Computed values

Q: What does a mean-field microkinetic model on optB88-vdW//rev-vdW-DF2 (worse than guessing on published processes) give for thermal ALD Rh on Rh(111), pulse sequence [RhCl(PF₃)₂]2 → SiH₄ (doses: 10 Pa for 2 s then 100 Pa for 10 s, with 5 s purges) (remark: this model missed its lab check; some by-products' volatility is assumed; unlimited, CVD-like growth from an endless supply of gas, with solid Rh2Si favoured)?
A: The net Rh growth per cycle (200 °C) is 32 atoms/nm².